Simulation summary

At the DD-RSH-CAM with spin-orbit coupling level, rhombohedral cesium germanium chloride (No. 160) shows a calculated VBM–CBM gap of 2.96 eV. According to an optimally tuned hybrid with spin-orbit coupling, PbFCl-type barium fluoroiodide has a calculated VBM–CBM gap of 6.01 eV.